{"compound": "Ca2CrO4", "space_group": "Cmce, #64", "method": "r2SCAN+U", "E_form [eV/atom]": -2.82}